Computed values

Nb<sub>4</sub>Ru(100) surface (space group C2/m), 12.9 Å film
functional: GGA-PBEsol
E<sub>vac</sub> − E<sub>F</sub>: 3.58 eV

Ti<sub>3</sub>Rh(001) surface (space group Cmcm), 17.5 Å film
functional: GGA-PBEsol
E<sub>vac</sub> − E<sub>F</sub>: 4.28 eV

TaRh<sub>5</sub>Ga<sub>4</sub>(110) surface (space group P4/mmm), 4.1 Å film
functional: r2SCAN+SOC
E<sub>vac</sub> − E<sub>F</sub>: 4.65 eV

PtPb<sub>2</sub>(100) surface (space group I4/mcm), 7.0 Å film
functional: GGA-PBEsol
E<sub>vac</sub> − E<sub>F</sub>: 3.55 eV

V<sub>10</sub>Mo(001) surface (space group C2/m), 16.8 Å film
functional: r2SCAN meta-GGA
E<sub>vac</sub> − E<sub>F</sub>: 3.86 eV

ZrTaC<sub>2</sub>(010) surface (space group Pmmn), 4.6 Å film
functional: r2SCAN+rVV10
E<sub>vac</sub> − E<sub>F</sub>: 3.06 eV

MgNiIn (space group Pnma), (010) surface, 4.3 Å film
functional: rev-vdW-DF2
E<sub>vac</sub> − E<sub>F</sub>: 3.90 eV

ZrRhAs(10-10) surface (space group P-62m), 17.2 Å film
functional: GGA-PBEsol
remark: doubtful: the cell's symmetry or starting geometry may have kept it from a lower structure
E<sub>vac</sub> − E<sub>F</sub>: 3.60 eV

Hf<sub>4</sub>ZrC<sub>2</sub>N<sub>3</sub>(110) surface (space group I4mm), 6.8 Å film
functional: GGA-PBEsol
E<sub>vac</sub> − E<sub>F</sub>: 2.78 eV

Ti<sub>3</sub>In<sub>2</sub>(10-11) surface (space group R-3m), 7.8 Å film
functional: GGA-PBEsol
E<sub>vac</sub> − E<sub>F</sub>: 4.17 eV

Ni<sub>3</sub>AuZn<sub>2</sub>(101) surface (space group P4/mmm), 8.0 Å film
functional: AM05
E<sub>vac</sub> − E<sub>F</sub>: 3.85 eV

Mg3RhCu2 (space group P-3m1), (10-10) surface, 15.2 Å film
functional: r2SCAN+D3(BJ)-ATM
E<sub>vac</sub> − E<sub>F</sub>: 3.81 eV